First-principles data

rutile SnO2 (space group P42/mnm), at 4 GPa
functional: GGA-PBE
lowest optical phonon frequency at Γ (imaginary shown as negative): 44.96 1/cm

trigonal Au2BiScO4 (space group P-3m1)
functional: MACE-MPA-0 (machine-learned potential)
average volume per atom: 16.2 A^3/atom